r²SCAN+D3(BJ) gives Bi3O4S8Sb5 [#44] an E_form of -0.75 eV/atom.

SevenNet-l3i5 (machine-learned potential) gives N6Ta3TiW2 [#156] an E_form of -0.89 eV/atom.

PBEsol predicts that Ca2AuGe2 [C2/m] has an E_form of -0.74 eV/atom.

PET-OMat-S (machine-learned potential) gives Ag6CaSr [#25] an E_form of -0.22 eV/atom.